Computed values

Q: What does r²SCAN+rVV10 give for the reaction Si2Cl6(g) → Si2Cl5* + Cl* (dissociative adsorption) at two bonded surface atoms (bare Si and bare Si) on otherwise passivated Si(110):H surface (1.25 nm² supercell)?
A: The length of the new Si-Si bond in the product is 2.42 Å and the length of the newly formed Cl–Si bond in the product is 2.08 Å.